Relaxed structures from a DFT study of one Cd atom on free-standing monolayer 1H-MoTe2 with O in place of one Te of the upper face

They can include metastable forms and reference structures, such as a clean host or a free molecule. Learned potentials proposed many of the starting structures, and made any amorphous part.

A slab (CdMo21OTe41), relaxed in r2SCAN+rVV10:
64
Lattice="15.928 3.0653 0 -10.6187 12.2614 0 0 0 18" pbc="T T F"
Te 5.28 15.311 6.231
Te -1.806 3.029 6.566
Te 1.75 3.023 6.569
Te 5.294 3.054 6.595
Te 8.833 3.055 6.615
Te 12.377 3.072 6.569
Te -3.569 6.109 6.611
Te -0.026 6.114 6.587
Te 3.508 6.102 6.614
Te 7.05 6.115 6.622
Te 10.579 6.125 6.595
Te -5.342 9.178 6.587
Te -1.799 9.181 6.613
Te 1.746 9.184 6.611
Te 5.277 9.166 6.595
Te 8.809 9.19 6.615
Te -3.575 12.249 6.611
Te -0.03 12.25 6.587
Te -7.123 12.262 6.567
Te 3.531 12.251 6.567
Te 7.022 12.251 6.569
Mo 1.559 0.897 8.263
Mo 14.314 3.97 8.263
Mo 5.276 13.479 8.263
Mo 5.252 1.023 8.384
Mo -0.027 4.045 8.357
Mo 3.513 4.032 8.387
Mo 7.055 4.066 8.411
Mo 10.623 4.094 8.387
Mo -5.344 7.147 8.401
Mo -1.788 7.122 8.399
Mo 1.734 7.127 8.4
Mo 5.272 7.136 8.411
Mo 8.822 7.144 8.411
Mo 12.359 7.104 8.385
Mo -7.133 10.214 8.357
Mo -3.587 10.2 8.398
Mo -0.022 10.22 8.398
Mo 3.539 10.218 8.385
Mo 7.014 10.221 8.387
Mo -1.788 13.267 8.4
Mo 1.762 13.283 8.358
O 5.28 15.311 9.239
Te -1.745 2.927 10.133
Te 1.688 2.919 10.132
Te 12.499 3.07 10.133
Te -7.241 12.261 10.133
Te 3.59 12.354 10.133
Te 6.962 12.358 10.133
Te 5.272 3.037 10.204
Te 8.858 3.053 10.192
Te -3.563 6.091 10.183
Te -0.027 6.072 10.185
Te 3.494 6.08 10.192
Te 7.05 6.115 10.206
Te 10.604 6.115 10.204
Te -5.377 9.2 10.185
Te -1.799 9.181 10.186
Te 1.758 9.197 10.183
Te 5.273 9.194 10.204
Te 8.798 9.212 10.192
Te -3.592 12.253 10.183
Te 0.006 12.27 10.185
Cd 5.286 15.317 11.769

A slab (CdMo21OTe41), relaxed in r2SCAN+rVV10:
64
Lattice="15.928 3.0653 0 -10.6187 12.2614 0 0 0 18" pbc="T T F"
Cd 5.307 12.939 5.635
Te -0.001 0.05 8.363
Te -1.778 3.08 8.727
Te 1.779 3.073 8.729
Te 12.406 3.129 8.726
Te 0.002 6.168 8.739
Te -5.309 9.232 8.74
Te 5.305 9.218 8.75
Te -7.096 12.318 8.723
Te -0.007 12.304 8.741
Te 3.548 12.302 8.723
Te 7.06 12.301 8.725
Te 5.322 3.107 8.756
Te 8.859 3.109 8.775
Te -3.542 6.161 8.768
Te 3.537 6.155 8.772
Te 7.077 6.168 8.783
Te 10.607 6.178 8.755
Te -1.77 9.234 8.769
Te 1.774 9.235 8.767
Te 8.838 9.24 8.771
Te -3.548 12.304 8.769
Mo 1.58 0.943 10.425
Mo 14.35 4.017 10.425
Mo 5.303 13.537 10.404
Mo 5.28 1.076 10.546
Mo -3.542 4.094 10.545
Mo 0.001 4.102 10.509
Mo 3.541 4.087 10.549
Mo 10.649 4.146 10.549
Mo -7.098 10.27 10.512
Mo 3.566 10.269 10.543
Mo 7.044 10.271 10.546
Mo 1.783 13.339 10.512
Mo 7.082 4.119 10.572
Mo -5.317 7.202 10.557
Mo -1.759 7.176 10.554
Mo 1.761 7.179 10.557
Mo 5.299 7.19 10.57
Mo 8.851 7.197 10.571
Mo -3.558 10.253 10.555
Mo 0.007 10.274 10.554
Mo -1.76 13.32 10.559
O -0.002 0.029 11.365
Te -1.718 2.983 12.283
Te 1.715 2.974 12.283
Te 12.525 3.122 12.285
Te -3.536 6.148 12.341
Te 0 6.124 12.341
Te -1.77 9.234 12.341
Te 1.785 9.249 12.34
Te -5.349 9.255 12.342
Te -7.211 12.313 12.286
Te -3.563 12.305 12.343
Te 0.035 12.323 12.343
Te 3.619 12.408 12.275
Te 6.989 12.412 12.275
Te 5.299 3.09 12.363
Te 8.886 3.105 12.352
Te 3.52 6.135 12.351
Te 7.077 6.17 12.365
Te 10.633 6.168 12.363
Te 5.301 9.249 12.361
Te 8.826 9.267 12.35

A slab (CdMo21OTe41), relaxed in r2SCAN+rVV10:
64
Lattice="15.928 3.0653 0 -10.6187 12.2614 0 0 0 18" pbc="T T F"
Cd -7.141 10.247 5.698
Te 15.899 3.083 8.313
Te -1.802 3.057 8.663
Te 1.751 3.052 8.666
Te 5.298 3.084 8.693
Te 8.836 3.085 8.711
Te 12.384 3.103 8.667
Te -3.565 6.135 8.703
Te -0.022 6.146 8.678
Te 3.512 6.13 8.71
Te 7.054 6.143 8.72
Te 10.583 6.153 8.693
Te -5.326 9.202 8.669
Te -1.792 9.211 8.704
Te 1.754 9.214 8.705
Te 5.281 9.194 8.692
Te 8.813 9.213 8.702
Te -7.123 12.307 8.657
Te -3.566 12.282 8.698
Te -0.025 12.279 8.677
Te 3.536 12.284 8.662
Te 7.01 12.275 8.659
Mo 1.552 0.924 10.364
Mo 14.323 3.998 10.364
Mo -0.025 4.079 10.448
Mo -7.127 10.242 10.423
Mo 1.765 13.311 10.449
Mo 5.277 13.52 10.363
Mo 5.264 1.05 10.482
Mo 3.514 4.061 10.486
Mo 7.059 4.095 10.509
Mo 10.625 4.12 10.486
Mo 12.363 7.136 10.483
Mo -5.343 7.173 10.491
Mo -1.786 7.154 10.489
Mo 1.738 7.157 10.495
Mo 5.276 7.164 10.508
Mo 8.827 7.174 10.507
Mo -3.58 10.235 10.488
Mo -0.016 10.249 10.491
Mo 3.544 10.25 10.482
Mo 7.025 10.243 10.484
Mo -1.782 13.296 10.494
O 15.9 3.08 11.311
Te -1.743 2.963 12.223
Te 1.69 2.951 12.223
Te 12.5 3.098 12.223
Te -7.232 12.282 12.212
Te 3.593 12.383 12.224
Te 6.977 12.386 12.211
Te 5.276 3.064 12.298
Te 8.862 3.079 12.289
Te -3.561 6.126 12.277
Te -0.025 6.103 12.278
Te 3.496 6.11 12.288
Te 7.054 6.145 12.302
Te 10.609 6.144 12.299
Te -5.38 9.235 12.265
Te -1.796 9.212 12.276
Te 1.762 9.227 12.278
Te 5.28 9.224 12.298
Te 8.806 9.242 12.288
Te -3.584 12.28 12.278
Te 0.013 12.298 12.278

A slab (CdMo21OTe41), relaxed in r2SCAN+rVV10:
64
Lattice="15.928 3.0653 0 -10.6187 12.2614 0 0 0 18" pbc="T T F"
Cd 1.84 13.33 5.703
Te 0.029 0.019 8.308
Te -1.748 3.058 8.658
Te 1.806 3.052 8.661
Te 5.347 3.086 8.688
Te 8.882 3.09 8.698
Te 12.435 3.12 8.655
Te -3.516 6.137 8.7
Te 0.029 6.145 8.672
Te 3.563 6.133 8.705
Te 7.104 6.148 8.714
Te 10.632 6.158 8.688
Te -5.285 9.209 8.672
Te -1.745 9.209 8.698
Te 1.802 9.21 8.693
Te 5.332 9.197 8.687
Te 8.862 9.221 8.704
Te -7.071 12.295 8.657
Te -3.523 12.283 8.698
Te 0.014 12.275 8.663
Te 3.602 12.277 8.652
Te 7.076 12.286 8.66
Mo 1.61 0.925 10.359
Mo 14.381 3.999 10.36
Mo 0.029 4.08 10.443
Mo -7.074 10.245 10.442
Mo 1.815 13.314 10.418
Mo 5.334 13.522 10.359
Mo 5.308 1.053 10.477
Mo -3.513 4.07 10.477
Mo 3.566 4.066 10.481
Mo 7.109 4.097 10.502
Mo 10.668 4.123 10.48
Mo -5.29 7.179 10.489
Mo -1.734 7.152 10.485
Mo 1.788 7.158 10.488
Mo 5.327 7.167 10.503
Mo 8.876 7.178 10.503
Mo -3.531 10.233 10.484
Mo 0.035 10.246 10.482
Mo 3.587 10.244 10.476
Mo 7.07 10.254 10.48
Mo -1.735 13.303 10.486
O 0.027 0.018 11.307
Te -1.69 2.962 12.219
Te 1.743 2.954 12.218
Te 12.548 3.093 12.206
Te -7.181 12.291 12.218
Te 3.634 12.385 12.206
Te 7.02 12.389 12.217
Te 5.326 3.069 12.293
Te 8.91 3.081 12.283
Te -3.509 6.125 12.272
Te 0.026 6.103 12.273
Te 3.546 6.114 12.283
Te 7.104 6.147 12.297
Te 10.659 6.145 12.293
Te -5.321 9.233 12.272
Te -1.743 9.212 12.27
Te 1.809 9.226 12.273
Te 5.326 9.227 12.293
Te 8.853 9.246 12.283
Te -3.533 12.284 12.271
Te 0.069 12.304 12.259

A slab (CdMo21OTe41), relaxed in r2SCAN+rVV10:
64
Lattice="15.928 3.0653 0 -10.6187 12.2614 0 0 0 18" pbc="T T F"
Te -0.079 0.232 6.673
Te 1.775 3.292 6.89
Te -1.823 3.159 7.009
Te -5.202 9.113 7.021
Te 7.207 12.035 7.022
Te 5.288 3.03 7.101
Te 10.615 6.049 7.145
Te -3.554 6.111 7.122
Te -0.023 6.235 7.067
Te -7.261 12.195 7.076
Te -3.582 12.241 7.133
Te 8.869 3.021 7.206
Te 7.071 6.099 7.183
Te 3.546 6.175 7.15
Te 8.861 9.101 7.152
Te -1.735 9.236 7.182
Te 5.23 9.203 7.223
Te 0.048 12.255 7.24
Te 12.43 2.957 7.284
Te 1.837 9.304 7.274
Te 3.971 12.527 7.888
Mo -9.412 11.055 8.598
Mo 1.543 1.352 8.671
Mo -0.011 4.148 8.812
Mo 14.299 4.256 8.799
Mo -6.934 9.994 8.834
Mo 7.03 4.028 8.946
Mo 3.486 4.054 8.869
Mo -5.298 7.145 8.92
Mo -1.793 7.143 8.917
Mo 1.719 7.139 8.933
Mo 12.381 7.127 8.911
Mo -3.592 10.194 8.928
Mo -5.421 13.241 8.872
Mo 10.641 4.084 8.999
Mo 5.307 7.136 8.983
Mo 8.892 7.091 8.964
Mo 7.072 10.048 8.965
Mo -0.012 10.234 9.04
Mo -1.831 13.215 8.98
Mo 3.58 10.145 9.19
Mo 1.644 13.19 9.199
O 0.048 0.301 9.678
Te -7.41 12.202 10.459
Te 7.052 12.209 10.592
Te 5.213 2.99 10.688
Te 8.826 3.029 10.745
Te -1.713 3.098 10.684
Te 1.678 3.1 10.679
Te -3.546 6.097 10.712
Te -0.047 6.103 10.7
Te 3.501 6.07 10.703
Te 7.087 6.062 10.744
Te -1.832 9.164 10.744
Te -3.693 12.237 10.716
Te 12.55 3.146 10.758
Te 10.655 6.114 10.774
Te -5.296 9.146 10.769
Te 1.686 9.06 10.837
Te 8.894 9.141 10.751
Te 5.367 9.085 10.872
Te -0.198 12.223 10.909
Cd 4.705 13.996 10.955
Te 3.115 11.9 11.327

A slab (CdMo21OTe41), relaxed in r2SCAN+rVV10:
64
Lattice="15.928 3.0653 0 -10.6187 12.2614 0 0 0 18" pbc="T T F"
Te -6.512 12.6 6.454
Te 5.217 15.283 7.307
Te 8.837 3.096 7.526
Te 12.306 3.072 7.508
Te 5.276 3.236 7.528
Te -3.455 12.196 7.477
Te 3.467 12.241 7.485
Te -0.027 12.25 7.524
Te 7.031 12.446 7.488
Te -3.521 6.075 7.621
Te 3.521 6.206 7.575
Te 7.088 6.2 7.566
Te 10.63 6.16 7.606
Te -5.338 9.145 7.554
Te -1.786 9.137 7.571
Te 1.745 9.188 7.571
Te 5.332 9.281 7.56
Te 8.86 9.253 7.607
Te -1.705 3.008 7.729
Te 0.018 6.055 7.653
Te 1.854 2.891 7.889
Mo -8.139 12.053 8.315
Mo -5.324 13.27 9.12
Mo 7.101 4.117 9.337
Mo -3.592 10.2 9.324
Mo -0.031 10.229 9.343
Mo 3.515 10.265 9.343
Mo -1.791 13.304 9.317
Mo 1.73 13.288 9.316
Mo 5.1 13.37 9.285
Mo 14.066 3.856 9.36
Mo 10.587 4.079 9.362
Mo 3.6 4.255 9.44
Mo -5.272 7.145 9.418
Mo -1.768 7.136 9.408
Mo 12.386 7.115 9.437
Mo 1.768 7.185 9.413
Mo 5.306 7.237 9.352
Mo 8.839 7.19 9.383
Mo -7.044 10.04 9.437
Mo 7.077 10.353 9.36
Mo 0.019 4.149 9.573
Cd 0.919 1.344 10.214
O 4.829 15.038 10.376
Te -7.162 12.304 10.84
Te -3.636 12.289 11.034
Te 5.331 3.007 11.055
Te 7.059 6.158 11.144
Te -1.804 9.229 11.144
Te 5.322 9.291 11.132
Te -0.047 12.279 11.123
Te -1.789 2.912 11.22
Te 12.311 3.006 11.202
Te 8.819 3.063 11.15
Te -3.52 6.095 11.222
Te 10.577 6.117 11.188
Te 3.594 6.296 11.226
Te 1.751 9.262 11.16
Te 8.815 9.258 11.163
Te 3.473 12.297 11.154
Te 6.922 12.386 11.166
Te -0.016 6.238 11.273
Te -5.252 9.167 11.261
Te 1.914 3.477 11.546

A slab (CdMo21OTe41), relaxed in r2SCAN+rVV10:
64
Lattice="15.928 3.0653 0 -10.6187 12.2614 0 0 0 18" pbc="T T F"
Te 4.826 14.911 6.628
Te 2.014 3.74 6.787
Te 12.164 3.027 7.211
Te -1.892 3.064 7.161
Te -0.024 6.327 7.211
Te 3.404 12.109 7.242
Te -0.096 12.244 7.34
Te 5.358 3.034 7.421
Te 8.777 3.079 7.392
Te -3.547 6.163 7.381
Te 10.537 6.161 7.356
Te 3.666 6.36 7.356
Te -5.249 9.187 7.407
Te -1.788 9.236 7.4
Te 1.762 9.234 7.388
Te 5.378 9.289 7.442
Te 7.079 6.183 7.469
Te 8.828 9.269 7.475
Te -3.589 12.243 7.479
Te 7.157 12.38 7.499
Te -7.144 12.288 7.644
Cd 0.827 1.612 7.721
Mo 14.1 3.904 8.829
Mo -0.011 4.213 8.836
Mo 5.048 13.365 8.965
Mo 10.577 4.1 9.144
Mo 3.627 4.241 9.051
Mo 12.382 7.112 9.083
Mo 1.768 7.165 9.131
Mo 1.722 13.277 9.064
Mo 7.072 4.105 9.235
Mo -5.272 7.173 9.229
Mo -1.726 7.167 9.153
Mo 8.865 7.195 9.234
Mo -0.009 10.244 9.184
Mo 3.548 10.241 9.196
Mo -1.771 13.303 9.199
Mo 5.333 1.027 9.326
Mo 5.339 7.272 9.261
Mo -6.818 10.188 9.331
Mo -3.523 10.176 9.263
Mo 7.067 10.333 9.264
Mo -8.836 12.153 9.755
O 5.106 15.211 9.782
Te 1.755 2.694 10.377
Te -1.63 2.906 10.649
Te 12.467 3.086 10.824
Te -3.46 6.042 10.936
Te 0.037 5.996 10.864
Te 3.498 12.358 10.92
Te 6.965 12.588 10.93
Te 8.87 3.091 10.999
Te 5.244 3.154 11.004
Te 10.681 6.131 10.958
Te 3.516 6.153 10.961
Te 7.099 6.174 11.034
Te -1.704 9.153 11.007
Te 1.77 9.19 10.962
Te 8.857 9.259 11.029
Te -3.44 12.253 11.046
Te 0.034 12.297 10.955
Te -5.17 9.088 11.143
Te 5.31 9.309 11.065
Te -6.744 12.146 11.372

A slab (CdMo21OTe41), relaxed in r2SCAN+rVV10:
64
Lattice="15.928 3.0653 0 -10.6187 12.2614 0 0 0 18" pbc="T T F"
Cd 2.115 1.221 5.64
Te 5.296 15.32 8.353
Te -1.781 3.042 8.716
Te 1.775 3.049 8.717
Te 5.323 3.07 8.744
Te 12.406 3.089 8.72
Te -0.002 6.133 8.735
Te -5.313 9.188 8.735
Te 5.303 9.181 8.749
Te -7.088 12.267 8.715
Te -0.005 12.263 8.733
Te 3.56 12.267 8.719
Te 7.044 12.264 8.719
Te 8.859 3.071 8.765
Te -3.543 6.122 8.762
Te 3.537 6.12 8.765
Te 7.077 6.131 8.776
Te 10.605 6.141 8.75
Te -1.774 9.196 8.763
Te 1.773 9.198 8.761
Te 8.835 9.203 8.769
Te -3.546 12.265 8.759
Mo 1.584 0.91 10.394
Mo 14.351 3.982 10.416
Mo 5.304 13.504 10.417
Mo 5.282 1.038 10.536
Mo 3.54 4.049 10.54
Mo -0.006 4.064 10.505
Mo 10.648 4.107 10.542
Mo -1.763 7.138 10.549
Mo 12.386 7.121 10.54
Mo -7.106 10.22 10.505
Mo -3.562 10.216 10.547
Mo 0.004 10.234 10.547
Mo 3.562 10.232 10.539
Mo 7.042 10.235 10.543
Mo 1.786 13.297 10.501
Mo 7.082 4.081 10.564
Mo 1.76 7.141 10.551
Mo -5.316 7.16 10.554
Mo 5.299 7.15 10.565
Mo 8.848 7.159 10.566
Mo -1.761 13.282 10.55
O 0.006 0.004 11.356
Te -1.718 2.944 12.278
Te 1.714 2.931 12.268
Te 8.885 3.066 12.344
Te 12.525 3.084 12.275
Te -3.536 6.108 12.338
Te -0.002 6.087 12.335
Te 3.519 6.095 12.344
Te -5.351 9.215 12.336
Te -1.774 9.197 12.335
Te 1.781 9.211 12.335
Te 8.825 9.228 12.346
Te -7.216 12.276 12.267
Te -3.564 12.268 12.334
Te 0.035 12.285 12.333
Te 3.613 12.368 12.275
Te 6.99 12.371 12.279
Te 5.298 3.051 12.353
Te 7.076 6.129 12.36
Te 10.632 6.129 12.356
Te 5.298 9.209 12.356

A slab (CdMo21OTe41), relaxed in r2SCAN+rVV10:
64
Lattice="15.928 3.0653 0 -10.6187 12.2614 0 0 0 18" pbc="T T F"
Te 5.062 15.268 6.665
Te 3.337 12.14 6.883
Te 12.254 3.065 7.017
Te -5.174 9.119 6.989
Te -6.833 12.253 6.987
Te 8.785 3.101 7.144
Te 10.634 6.166 7.13
Te -1.738 9.158 7.125
Te 5.312 9.243 7.077
Te 8.857 9.246 7.113
Te -0.079 12.235 7.064
Te -3.505 12.269 7.099
Te 7.046 12.442 7.052
Te 5.242 3.151 7.207
Te -3.484 6.078 7.175
Te 0.056 6.051 7.227
Te 7.068 6.179 7.161
Te 1.757 9.126 7.157
Te -1.652 3.058 7.283
Te 3.517 6.066 7.275
Te 1.755 2.563 7.874
Mo -8.968 11.8 8.577
Mo 4.913 13.297 8.658
Mo 14.076 3.863 8.799
Mo -6.805 10.191 8.805
Mo 7.055 10.331 8.849
Mo 1.713 13.255 8.813
Mo 5.438 1.102 8.93
Mo 10.595 4.106 8.905
Mo -5.283 7.191 8.905
Mo 8.865 7.205 8.924
Mo 5.319 7.275 8.942
Mo -3.535 10.202 8.893
Mo -0.001 10.241 8.909
Mo 3.542 10.284 8.866
Mo -1.769 13.274 8.909
Mo 7.058 4.135 8.97
Mo 12.38 7.102 8.974
Mo -1.733 7.164 8.965
Mo 1.757 7.159 9.03
Mo 3.611 4.115 9.174
Mo 0.022 4.227 9.202
O 5.075 15.113 9.663
Te 6.98 12.567 10.438
Te -7.053 12.301 10.569
Te 12.362 3.004 10.677
Te 8.859 3.074 10.712
Te -3.539 6.118 10.72
Te 10.588 6.129 10.74
Te 7.09 6.217 10.726
Te -5.255 9.185 10.743
Te -1.764 9.239 10.717
Te 1.794 9.28 10.718
Te 8.815 9.302 10.667
Te 5.335 9.357 10.691
Te -3.501 12.239 10.724
Te 0.001 12.281 10.691
Te 3.47 12.331 10.677
Te -1.782 2.874 10.755
Te 5.412 3.069 10.841
Te 3.628 6.3 10.827
Cd 0.845 1.245 10.857
Te -0.046 6.302 10.907
Te 1.895 3.625 11.335
